Simulation summary

r2SCAN gives Zr3Ti3GaBi2 in P-62m, hexagonal a cell length a of 7.347 angstrom, a c-axis length of 3.994 angstrom, a crystallographic density Dx of 8.048 g/cm3, a mean NN distance of 2.759 angstrom, a shortest Bi nearest-neighbour distance of 2.924 angstrom and a longest Bi–X distance (X = first-shell neighbor) of 3.023 angstrom. PBEsol gives FeCoPt6Ni6 in Cm a cell length a of 29.42 angstrom, a lattice constant b of 2.659 angstrom, a c-axis length of 4.588 angstrom, a crystallographic density Dx of 15.17 g/cm3, a mean NN distance of 2.501 angstrom and a lattice parameter β (conventional cell) of 92.81 deg.